GaCuSeTe (Cm, monoclinic) | GGA-PBEsol | enthalpy of formation -0.16 eV/atom
WCePb<sub>2</sub>S<sub>6</sub> (P4/mmm, tetragonal) | SevenNet-0 (machine-learned potential) | enthalpy of formation -0.57 eV/atom
TaC (P6<sub>3</sub>mc, hexagonal), initial structure: P63mc, variant 1 | GGA-PBEsol | enthalpy of formation -0.04 eV/atom; vs experimental value: TaC (Fm-3m): formation enthalpy -144 kJ/mol
Zn<sub>4</sub>ThC<sub>4</sub> (I4/m, tetragonal) | r2SCAN+SOC (remark: doubtful: it includes the strain energy of another functional's geometry) | enthalpy of formation 0.66 eV/atom
B1 NaF | RPBE | enthalpy of formation -2.79 eV/atom; vs experimental value: formation enthalpy -136 kcal/mol, or -2.949 eV/atom (NaCl type, 298 K)
NbTe2, sheet | GGA-PBE | enthalpy of formation -0.42 eV/atom
Ti<sub>3</sub>C<sub>2</sub>Si (P6<sub>3</sub>/mmc, hexagonal) | r²SCAN (remark: doubtful: it includes the strain energy of another functional's geometry) | enthalpy of formation -0.96 eV/atom
ZnSiN<sub>2</sub> (P3m1, trigonal) | PET-OMAD-S (machine-learned potential) | enthalpy of formation -0.62 eV/atom
TaSi<sub>3</sub>C<sub>4</sub> (P3m1, trigonal) | PET-OMat-S (machine-learned potential) | enthalpy of formation -0.07 eV/atom
ReSeS (P-6m2, hexagonal) | LDA (remark: doubtful: it includes the strain energy of another functional's geometry) | enthalpy of formation -0.30 eV/atom
MoWO<sub>6</sub> (P4/n, tetragonal) | GGA-PBEsol | enthalpy of formation -2.11 eV/atom
rock-salt GeC (Fm-3m) | r²SCAN | enthalpy of formation 1.25 eV/atom
LiNb2VO8 (Pmmn) | PBE+U | enthalpy of formation -2.74 eV/atom
Zr<sub>2</sub>SrBaO<sub>6</sub> (Pmm2, orthorhombic) | revTPSS (remark: doubtful: it includes the strain energy of another functional's geometry) | enthalpy of formation -3.30 eV/atom
TiZrC<sub>2</sub> (Pmmn, orthorhombic) | rSCAN (remark: doubtful: it includes the strain energy of another functional's geometry) | enthalpy of formation -0.80 eV/atom
Co<sub>7</sub>Tb<sub>2</sub>B<sub>3</sub> (P6/mmm, hexagonal) | GGA-PBE | enthalpy of formation -0.40 eV/atom